Computed values

Compound	Space group	Method	Remark	Result
MnTiO4	P4/m	r2SCAN+U	-	formation energy -2.53 eV atom⁻¹
Lu8Si4O19(O2)	P1	DFT-r2SCAN	-	r2SCAN electronic dielectric constant 3.38
Ac4Be3O9	P212121	DFT-r2SCAN	-	formation energy -3.29 eV atom⁻¹
CaZr4O4	P2/m	DFT-r2SCAN	the magnetic order is undecided	maximum local magnetic moment 0.08 Bohr magnetons; volume magnetization μ0M 0.08 T; magnitude of the spin polarisation P at the Fermi energy 21 %
MgFe2Ir4Be (102) surface	I41/amd	DFT-r2SCAN	-	vacuum work function 4.80 eV
La11Se8S8 (001) surface	C2	DFT-r2SCAN	on (001), N next to La, H to S	dissociative adsorption barrier of gas-phase NH3 (r2SCAN) 0.32 eV; NH3 dissociation barrier relative to the adsorbed molecule at the r2SCAN level 1.28 eV; r2SCAN saddle-point energy for NH3 dissociation 0.32 eV; energy of dissociatively adsorbed NH3 with adjacent fragments, using the r²SCAN functional -0.03 eV
TlBe31AsTe31	P1	DFT-r2SCAN	-	net magnetic moment μ 0.00 μB/atom
SrNi5Co2O14	P-1	r2SCAN+U	-	bulk modulus B0 76 GPa